Computed values

Calculations on GdLu₂H₃O₃ in I-4m2 with r²SCAN yield a crystallographic density D_x of 8.70 g/cm^3, an energy relative to the most stable decomposition products of 8 meV/atom and a cohesive energy of the solid of 5.58 eV atom⁻¹.
Calculations on Sr₂AlO₃Cl in P4/nmm with r2SCAN+rVV10 yield a crystallographic density D_x of 4.56 g/cm^3, an energy relative to the most stable decomposition products of 13 meV/atom and a cohesive energy of the solid of 5.70 eV atom⁻¹.
With r²SCAN, we obtain for Ce₄NiSb₄ in P-43m a crystallographic density D_x of 6.72 g/cm^3, an energy relative to the most stable decomposition products of 24 meV/atom, a cohesive energy of the solid of 4.65 eV atom⁻¹ and a N(E_F) of 0.58 per eV per atom.
Calculations on CsV₇Cr₂Sn₇Sb₄ in Cmmm with r2SCAN+rVV10 yield a crystallographic density D_x of 6.52 g/cm^3, an energy relative to the most stable decomposition products of 58 meV/atom, a cohesive energy of the solid of 3.89 eV atom⁻¹ and a N(E_F) of 0.41 per eV per atom.
With r²SCAN, we obtain for ThTe2 in Pnma a crystallographic density D_x of 8.42 g/cm^3, an energy relative to the most stable decomposition products of -40 meV/atom and a cohesive energy of the solid of 4.91 eV atom⁻¹.
With r2SCAN+rVV10, we obtain for Ta2Se in P4/ncc a crystallographic density D_x of 12.45 g/cm^3, an energy relative to the most stable decomposition products of 14 meV/atom, a cohesive energy of the solid of 6.98 eV atom⁻¹ and a N(E_F) of 0.73 per eV per atom.
With r²SCAN, we obtain for Ru₂O₅ in P4₂/mnm a crystallographic density D_x of 5.32 g/cm^3, an energy relative to the most stable decomposition products of 98 meV/atom and a cohesive energy of the solid of 4.76 eV atom⁻¹.
Calculations on Cd₂Ti₄N₃ in P6₃mc with r²SCAN yield a crystallographic density D_x of 6.65 g/cm^3, an energy relative to the most stable decomposition products of 13 meV/atom, a cohesive energy of the solid of 5.28 eV atom⁻¹ and a N(E_F) of 0.50 per eV per atom.
With r²SCAN, we obtain for 4H-zinc(II) sulfide a crystallographic density D_x of 4.13 g/cm^3, an energy relative to the most stable decomposition products of -598 meV/atom and a cohesive energy of the solid of 3.19 eV atom⁻¹. As measured, ZnS (phase not stated) has a density of 4.04 g/cm³ and a cohesive energy of 3.16 eV per atom.
With r2SCAN+rVV10, we obtain for SiTe2 in I-42d a crystallographic density D_x of 4.73 g/cm^3, an energy relative to the most stable decomposition products of 3 meV/atom and a cohesive energy of the solid of 3.35 eV atom⁻¹. In the lab, SiTe2 (CdI2 type, P-3m1) shows a density of 4.39 g/cm³ (pycnometry).
Calculations on rutile-type silicon dioxide with r²SCAN yield a crystallographic density D_x of 4.27 g/cm^3, an energy relative to the most stable decomposition products of 147 meV/atom and a cohesive energy of the solid of 6.30 eV atom⁻¹. In experiments on it, the density is 4.287 g/cm³ (stishovite, calculated from cell) and the cohesive energy is 1809.7 kJ/mol (stishovite, 298 K, enthalpy of atomisation from thermochemical data).
With r2SCAN+rVV10, we obtain for BiRu₂O₆ in P-31m a crystallographic density D_x of 7.41 g/cm^3, an energy relative to the most stable decomposition products of 40 meV/atom and a cohesive energy of the solid of 4.87 eV atom⁻¹.
Calculations on Ba2HfTaO6 in Fm-3m with r²SCAN yield a crystallographic density D_x of 8.58 g/cm^3, a cohesive energy of the solid of 6.93 eV atom⁻¹ and a N(E_F) of 0.209 per eV per atom.
With r2SCAN+rVV10, we obtain for Li₄Ho₃ScTe₈ in P-3m1 a crystallographic density D_x of 6.03 g/cm^3 and an energy relative to the most stable decomposition products of 3 meV/atom.
With r²SCAN, we obtain for TlNbTeO₆ in Ima2 a crystallographic density D_x of 6.30 g/cm^3, an energy relative to the most stable decomposition products of -58 meV/atom and a cohesive energy of the solid of 4.90 eV atom⁻¹.
With r²SCAN, we obtain for paracostibite cobalt sulfoantimonide a crystallographic density D_x of 7.00 g/cm^3, an energy relative to the most stable decomposition products of -5 meV/atom and a cohesive energy of the solid of 3.75 eV atom⁻¹. Measurements on it find a density of 6.97 g/cm³ (pararammelsbergite type, 298 K, ordered, X-ray density).
Calculations on La₂(CN₂)₃ in C2/m with r²SCAN yield a crystallographic density D_x of 4.00 g/cm^3, an energy relative to the most stable decomposition products of -335 meV/atom and a cohesive energy of the solid of 6.33 eV atom⁻¹.
With r²SCAN, we obtain for BaMg₂AsN in Cmcm a crystallographic density D_x of 4.37 g/cm^3, an energy relative to the most stable decomposition products of 205 meV/atom and a cohesive energy of the solid of 3.51 eV atom⁻¹.
Calculations on Bi4Si3O12 in I-43d with r²SCAN yield a crystallographic density D_x of 6.74 g/cm^3, an energy relative to the most stable decomposition products of -24 meV/atom and a cohesive energy of the solid of 5.16 eV atom⁻¹. Experiment gives Bi4Si3O12 (I-43d) a density of 6.6 g/cm³ (eulytite, 298 K).
Calculations on La₄Bi₂MgO₄ in I4/mmm with r²SCAN yield a crystallographic density D_x of 7.55 g/cm^3, an energy relative to the most stable decomposition products of 40 meV/atom and a cohesive energy of the solid of 5.70 eV atom⁻¹.
Calculations on Ba₂SrLa₅Ga₁₂ in Pmm2 with r2SCAN+rVV10 yield a crystallographic density D_x of 5.84 g/cm^3, an energy relative to the most stable decomposition products of 47 meV/atom, a cohesive energy of the solid of 3.87 eV atom⁻¹ and a N(E_F) of 0.64 per eV per atom.
With GGA-PBEsol, we obtain for Ir₃Pt₅P₃ in I4₁md a crystallographic density D_x of 16.92 g/cm^3, an energy relative to the most stable decomposition products of 28 meV/atom and a N(E_F) of 0.43 per eV per atom.
With GGA-PBEsol, we obtain for V₃Se₄ in P6₃/m a crystallographic density D_x of 6.12 g/cm^3, an energy relative to the most stable decomposition products of -32 meV/atom and a N(E_F) of 0.68 per eV per atom.
With r²SCAN, we obtain for Ba₂₄Zr₃TcO₃₁F in P4mm a crystallographic density D_x of 5.56 g/cm^3, an energy relative to the most stable decomposition products of 86 meV/atom and a cohesive energy of the solid of 5.58 eV atom⁻¹.
Calculations on NaCa6MnW8O32 in P1 with r2SCAN+U+rVV10 yield a crystallographic density D_x of 6.38 g/cm^3 and an energy relative to the most stable decomposition products of 33 meV/atom.
With r2SCAN+rVV10, we obtain for In₂₃MoAs₈Te₂₄ in Cm a crystallographic density D_x of 5.74 g/cm^3, an energy relative to the most stable decomposition products of 66 meV/atom and a cohesive energy of the solid of 3.04 eV atom⁻¹.
Calculations on K₂Sr₈Te₉ in R-3m with vdW-DF-cx yield a crystallographic density D_x of 4.60 g/cm^3 and an energy relative to the most stable decomposition products of 46 meV/atom.
With r2SCAN+rVV10, we obtain for tetradymite-type Sb₂Te₂Se a crystallographic density D_x of 6.15 g/cm^3, an energy relative to the most stable decomposition products of -11 meV/atom and a cohesive energy of the solid of 2.84 eV atom⁻¹.
Calculations on WNi₆Sn in P-3m1 with r²SCAN yield a crystallographic density D_x of 11.28 g/cm^3, an energy relative to the most stable decomposition products of 61 meV/atom, a cohesive energy of the solid of 4.94 eV atom⁻¹ and a N(E_F) of 0.54 per eV per atom.
Calculations on Nb4SeS in P4mm with r²SCAN yield a crystallographic density D_x of 7.18 g/cm^3, an energy relative to the most stable decomposition products of 22 meV/atom, a cohesive energy of the solid of 5.89 eV atom⁻¹ and a N(E_F) of 0.57 per eV per atom.
With r²SCAN, we obtain for BaHo₃(OH)₁₀F·H₂O in P1 a crystallographic density D_x of 5.30 g/cm^3 and an energy relative to the most stable decomposition products of 41 meV/atom.
Calculations on moly disilicide (MoSi₂) in Fddd with r²SCAN yield a crystallographic density D_x of 6.33 g/cm^3, a cohesive energy of the solid of 5.37 eV atom⁻¹ and a N(E_F) of 0.105 per eV per atom. In experiments on MoSi2 (C11b, I4/mmm), the density is 6.3 g/cm³.